Computed values

N-vacancy defect near the interface between Al2O3 and Al0.25Ga0.75N(0001), 1.5 Å deep in Al0.25Ga0.75N, interface 1, Ga-face (0001) Al0.25Ga0.75N/Al2O3 / DFT-r2SCAN (remark: one site in one model; a metastable level in HSE06; the defect moves or rebonds away from this site; includes a wider rearrangement of the stack; an unsure charge correction; the same calculation in HSE06 missed its lab check) / thermodynamic charge transition level ε(+2/+1) referenced to the Al0.25Ga0.75N valence band maximum: 1.12 eV
N vacancy near the interface of SiO2 on the polar faces of Al0.25Ga0.75N, 3.9 Å into the Al0.25Ga0.75N from interface 1, the metal face, (0001), of Al0.25Ga0.75N against SiO2, at a site bonded to 2 Al + 2 Ga / HISS (remark: one site in one model; a metastable level in HSE06; includes a wider rearrangement of the stack; not converged with the cell's size; an unsure charge correction; the same calculation in HSE06 missed its lab check) / thermodynamic charge transition level ε(+3/+2) referenced to the Al0.25Ga0.75N valence band maximum: 1.07 eV
near-interface Ga dangling bond (N3 backbonds) + OH, Si3N4 on polar Al0.25Ga0.75N, cation-polar (0001) Al0.25Ga0.75N/Si3N4 interface #1, site 0.6 Å into Al0.25Ga0.75N / HISS (remark: one site in one model; a metastable level in HSE06; the glass itself may hold the carrier; a lower structure may be missing; the passivant also bonds to other atoms; the carrier is trapped on other atoms nearby; its depth differs with its charge; the same calculation in HSE06 missed its lab check) / thermodynamic charge transition level ε(+1/0) referenced to the Al0.25Ga0.75N valence band maximum: 0.86 eV